1. GeC (space group P2/m): OFR2 calculated band gap 0.00 eV
2. Ta5Mo4 (space group I4/mmm): PET-OMat-S (machine-learned potential) shear modulus (Hill average) 69.10 GPa, Young's modulus (Hill average) 187.5 GPa, elastic constant C11 324.7 GPa, elastic constant C12 167.0 GPa, elastic constant C13 158.2 GPa, elastic constant C33 345.8 GPa
3. (001) scheelite-type GdVO4 surface, 8.5 Å film: PBEsol mean distance to the nearest neighbour 1.815 Å, distance between the film's outermost nuclei 7.396 Å, shortest distance between two atoms 1.689 Å
4. La2AsBi (space group R-3m): HSE06 calculated band gap 0.00 eV
5. Sr4Zn (space group I4/mmm), Ga_{Zn}, 1 in 5: AM05 substitution energy -1.08 eV
6. Hf2TiTaN (space group P4/mmm): WC density of states within about 0.4 eV of the Fermi level 0.750 states/eV per atom
7. Pt2B (space group P63/mmc), Hf substituting for Pt, 1 in 16: rev-vdW-DF2 density of states within about 0.4 eV of the Fermi level 0.410 states/eV per atom
8. WSi2C3 (space group I-4m2), (100) surface, 6.2 Å film: PET-OMat-S (machine-learned potential) surface energy 1.86 J/m2
9. ordered Cs0.5K0.25Rb0.25CaBi (space group I4mm): HSE06 formation energy -0.82 eV/atom
10. (100) MgPbSe2 surface (space group C2/m), 4.0 Å film: rVV10 (remark: doubtful: it includes the strain energy of another functional's geometry) surface energy 0.44 J/m2
11. Ti2VAu (space group Ama2): HSE12s density of states within about 0.4 eV of the Fermi level 0.591 states/eV per atom
12. Ga3SeS2 (space group Cm), atomically thin sheet, 1 layer: rVV10 formation energy -0.62 eV/atom
13. Ni3Pt5Si4 (space group I-42m): HSEsol calculated band gap 0.00 eV
14. Y4Zn3Al (space group R-3m): TM (remark: doubtful: it includes the strain energy of another functional's geometry) formation energy -0.36 eV/atom
15. CaFeNiAs2, (100) film, about 8 Å thick, with P for the outermost As: PBEsol magnetic moment 0.21 μB/atom
16. W3RhB3 (space group Cmcm), S_{B} (next to 2 B), 1 in 18: HSE06 substitution energy 4.10 eV
17. stannite Cu2ZnSiTe4 (space group I-42m), Ir_{Zn}, 1 in 4: PBEsol (remark: doubtful) substitution energy 1.94 eV
18. FeCo3Ga2 (space group P4/mmm): PBEsol lattice constant a 2.840 Å, lattice constant c 8.439 Å, density 9.079 g/cm³, mean distance to the nearest neighbour 2.443 Å, shortest distance between two atoms 2.419 Å
19. Ca8Rh (space group Fm-3m): LDA (remark: doubtful) density of states within about 0.2 eV of the Fermi level 0.795 states/eV per atom
20. MgGe2O5 (space group C2/c), Al_{Ge} (4-fold site), 1 in 8: PBEsol+D3(BJ) (remark: doubtful) net spin moment of the cell 0.339 μB, largest spin moment on one atom 0.104 μB
21. MoO2Cl2, F_{O} (site 2 of 2) in a sheet, 1 in 8: PBEsol net spin moment of the cell 1 μB
22. AgBiF4 (space group P4/mmm): PBEsol+D3(BJ) volume 14.7 Å³/atom
23. Ta2WMn, (100) slab, about 9 Å thick ({110} on the underlying cubic axes): PBEsol density of states within about 0.2 eV of the Fermi level 0.852 states/eV per atom
24. Nb3B4 (space group C2/m), In_{Nb} (7-fold site), 1 in 15: r2SCAN substitution energy 3.99 eV